Computed values

crystal & symmetry & system & functional & remark & result & measured \\
\hline
Zn8S5SeTe2 & P3m1, No. 156 & neutral Vac_Zn (site 3 of 8), supercell size: 48 atoms & HISS & doubtful: the moment doesn't fit the electron count, so bands are partly filled on this k-mesh & computed width of the largest electronic gap close to EF 1.464 eV; computed highest occupied to lowest unoccupied eigenvalue gap 0.000 eV; total spin magnetic moment of the cell 1 μ_B; largest single-site spin moment (m_max) 0.114 μ_B & - \\
SrGa2B2O7 & Cmcm, No. 63 & neutral Vac_Ga, supercell size: 48 atoms & DD-r²SCANH & doubtful & computed width of the largest electronic gap close to EF 3.927 eV; computed highest occupied to lowest unoccupied eigenvalue gap 3.927 eV & - \\
ZnPSeS2 & - & neutral Se_S in a sheet, supercell size: 30 atoms & SCAN & - & computed width of the largest electronic gap close to EF 2.311 eV; computed highest occupied to lowest unoccupied eigenvalue gap 2.311 eV & - \\
TiVO3 & R-3, No. 148 & - & HSE06 & - & computed width of the largest electronic gap close to EF 1.334 eV; computed highest occupied to lowest unoccupied eigenvalue gap 1.334 eV; largest single-site spin moment (m_max) 2.401 μ_B & - \\
Cs2In2As2O & C2/m, No. 12 & Se_As, 1 out of 8 & r²SCAN & - & computed width of the largest electronic gap close to EF 1.077 eV; computed highest occupied to lowest unoccupied eigenvalue gap 0.000 eV & - \\
ordered In0.5Al0.5Cl3 & - & S_Cl in a sheet, 1 out of 24 & BLYP & doubtful & computed width of the largest electronic gap close to EF 2.557 eV & - \\
Y2SSe2 & Immm, No. 71 & neutral Se_S, supercell size: 35 atoms & AM05 & - & computed width of the largest electronic gap close to EF 1.021 eV; computed highest occupied to lowest unoccupied eigenvalue gap 1.021 eV & - \\
La2Hf3O9 & I23 & - & RS-DDH & - & computed width of the largest electronic gap close to EF 5.091 eV; computed highest occupied to lowest unoccupied eigenvalue gap 5.091 eV & - \\
NaNb3O8 & Ibam, No. 72 & - & HSE06 & - & computed width of the largest electronic gap close to EF 3.786 eV; computed highest occupied to lowest unoccupied eigenvalue gap 3.786 eV & - \\
Mg2CdHg4Te7 & Cm, No. 8 & Se_Te (site 5 of 7), 1 out of 21 & HSEsol & - & computed width of the largest electronic gap close to EF 0.485 eV; computed highest occupied to lowest unoccupied eigenvalue gap 0.485 eV & - \\
α-cristobalite GeO2 & P41212 & Pb substituting for Ge, 1 in 8 & HSE06 & - & computed width of the largest electronic gap close to EF 4.185 eV; computed highest occupied to lowest unoccupied eigenvalue gap 4.185 eV & undoped GeO2 (rutile, P42/mnm): band gap = 4.68 eV \\
Na2Li2CaBi2 & R-3m, No. 166 & La_Ca, 25% La doping & HSE06 & - & computed width of the largest electronic gap close to EF 0.829 eV; computed highest occupied to lowest unoccupied eigenvalue gap 0.000 eV & - \\
Cd2InSbO6 & R3 & neutral H interstitial, 30-atom cell & BLYP & - & computed width of the largest electronic gap close to EF 0.603 eV; computed highest occupied to lowest unoccupied eigenvalue gap 0.000 eV & - \\
Nb2GeO6 & Cc & Bi substituting for Nb (site 1 of 2), 12.5% Bi & HSEsol & - & computed width of the largest electronic gap close to EF 1.556 eV; computed highest occupied to lowest unoccupied eigenvalue gap 1.556 eV & - \\
MnAuO3 & P-1, No. 2 & - & GW (G0W0 from r²SCAN) & not the ground state & computed width of the largest electronic gap close to EF 1.534 eV; computed highest occupied to lowest unoccupied eigenvalue gap 1.534 eV & - \\
GaN & - & - & HSEsol & - & computed width of the largest electronic gap close to EF 3.321 eV; computed highest occupied to lowest unoccupied eigenvalue gap 3.321 eV & band gap = 3.4 eV (wurtzite, at Γ) \\